Calculations on MgSn3O4 (I4mm) with SevenNet-0+D3(BJ) (machine-learned potential) (remark: without LO-TO splitting) yield a maximum zone-center phonon frequency (no LO-TO splitting) of 529 cm^-1.